Calculated properties

[r2SCAN+rVV10] NaAgTe (P4/nmm, No. 129): absolute ratio of negative- to positive-Grüneisen mode contributions to thermal expansion at 300 K, calculated with r²SCAN = 0.0 %
[r²SCAN] Li2SiF6 (P321, No. 150): absolute ratio of negative- to positive-Grüneisen mode contributions to thermal expansion at 300 K, calculated with r²SCAN = 0.0 %, Young's modulus times the square of the r2SCAN mean linear thermal expansion coefficient at 300 K = 82.5 J/(m³ K²)